* RuNb2Ta3 (Imma, orthorhombic): r²SCAN unscreened plasma energy of free electrons 5.78 eV, least unscreened plasma energy over polarisations 5.35 eV, lowest plasmon 14.50 eV, plasmonic quality −ε1/ε2 at 633 nm 0.09, sunlight absorbed by an opaque piece 34 %, daylight through a 10 nm film 18 %